First-principles data

Calculations on adsorbed SiH$_{3}$I on Co/Si-terminated CoSi$_{2}$(110) with optB88-vdW//rev-vdW-DF2 (remark: the same calculation in rev-vdW-DF2 missed its lab check) yield an adsorbate binding energy (negative = attractive) of -1.35 eV and a ΔE$_{f}$ (vs. SiH$_{4}$(g), HI(g), H$_{2}$(g)) of -2.02 eV. With rev-vdW-DF2, we obtain for the band of the symmetric Ru-C stretch of CH bonded to two C and Ru (mixed with the bend of OH bonded to Hf and Ru; one mode per cell) at the reacting site after the step O-H* + Ru(EtCp)(dmpd) → O-Ru(EtCp)* + Hdmpd (dmpd = 2,4-dimethylpentadienyl) on hydroxylated monoclinic HfO$_{2}$(-111) slab carrying 2.3 bridging and 2.3 terminal OH groups per square nanometer (1.3 nm² cell) (remark: not checked against measurements; the product may have lower forms) an integrated IR absorption intensity per cell, polarised along the surface normal of 4.4 km/mol. With transition-state theory on rev-vdW-DF2//r2SCAN+rVV10, we obtain for the reaction O-H* + TiCl4 → O-TiCl3* + HCl (first ligand exchange) on hydroxylated rutile SnO$_{2}$(110) at terminal and bridging OH coverages of 4.7 and 4.7 per nm² (1.29 nm² cell) (remark: r2SCAN+rVV10 missed its lab check on barriers; sensitive to the slab's thickness; the saddle may be that of another motion) a log10 of the rate coefficient in s⁻¹ for the barrier crossing out of an intermediate at 300 °C of 8.5 and a log10 of the rate coefficient in s⁻¹ for the barrier crossing out of an intermediate at 400 °C of 9.4. With r2SCAN+rVV10, we obtain for the band of the bend of CH bonded to two C and Hf (the 5th highest in wavenumber of 5 such; 5 modes per cell) at the reacting site after the step N-H* + Hf(MeCp)2Me(OMe) → N-Hf(MeCp)2(OMe)* + CH4 on β-Si$_{3}$N$_{4}$(0001) (NH$_{2}$: 6.0 nm⁻², NH: 6.0 nm⁻²) (1.5 nm² cell) (remark: not checked against measurements; the product may have lower forms) an integrated IR absorption intensity per cell, polarised along the surface normal of 25 km/mol. With harmonic transition-state theory on RPBE//rev-vdW-DF2, we obtain for Mo((CH$_{3}$)$_{3}$CN)2Cl$_{2}$* → Mo((CH$_{3}$)$_{3}$CN)2Cl* + Cl* on Mo(110) with 14.3 Al nm⁻² preadsorbed (1.75 nm² cell) (remark: may be too fast, as any rise to the separated fragments isn't counted) a log10 of the reaction probability per gas-surface collision at 300 °C of -6.9. With r2SCAN on HSE06 geometries, we obtain for O on C's site next to S on C's site in C (Fd-3m) (charge +1, spin 1/2, about Cs symmetry) a spin population summed over all C atoms of 0.90 electrons, a spin population summed over all O atoms of 0.08 electrons and a spin population summed over all S atoms of 0.02 electrons. With rev-vdW-DF2//r2SCAN+rVV10, we obtain for the etch step (*O)SiF3 + HCl(g) + NH3(g) → *OH + NH3(g) + SiClF3(g) (HCl breaking the last Si-O back bond, with NH3 as the proton's relay; once the site has reacted with 2 HF) on hydroxylated (101) face of α-cristobalite (SiO$_{2}$) bearing 4.9 Q³ silanols per nm² (1.63 nm² cell) (remark: not checked against measurements) an energy of the separated products relative to the separated reactants of 0.49 eV, a reaction energy ΔE at the most favourable site found (isolated reactants to isolated products) of 0.30 eV and a ΔE (separated reactants → adsorbed products) of -0.59 eV. Calculations on Fe replacing B ($\mathrm{Fe_{B}}$) in zinc-blende BN (charge -1, spin 2, about D2d symmetry, nucleus: N with 4 B at 1.56 to 1.59 Å, 3.0 Å from the atom with the most spin, mean of 8 alike) with r2SCAN on HSE06 geometries yield a ¹⁴N quadrupole coupling constant e²qQ/h of -0.19 MHz and a Voronoi spin population of the atom of 0.006 electrons.